DFT results

ScMgPdSn [F-43m] by r2SCAN → optical dielectric constant (real part, 633 nm) -2.4, imaginary permittivity ε″ at 633 nm 9.5
Cr1 Ir12 Mn3 [#123] by r2SCAN → Cr 3d contribution to N(E_F) in states per eV per Cr atom 0.55, Mn 3d contribution to N(E_F) in states per eV per Mn atom 0.55, Ir 5d contribution to N(E_F) in states per eV per Ir atom 0.82